| compound | system | method | remark | minimum adsorbate–surface O–Ru distance [angstrom] |
|---|---|---|---|---|
| atomic O adsorbed on Ru(10-15) precovered with 0.6 cymene per nm² | 1.69 nm² cell, cymene: p-cymene | rev-vdW-DF2 | the search may have missed a lower arrangement of the layer | 1.89 |